Calculated properties

Crystal & Case & Method & Shortest bond length from Al to the ligand's carboxyl O [Å] & Longest bond length from Al to the ligand's carboxyl O [Å] & Bond length from Al to water [Å] \\
\hline
aqueous-phase [Al(C$_2$O$_4$)$_2$(H$_2$O)$_2$]− & octahedral, singlet, ligand bound by 4 carboxyl O; ligand, in any protonation state: oxalate & B3LYP-D4/C-PCM with no outer waters & 1.868 & 1.894 & 1.966 \\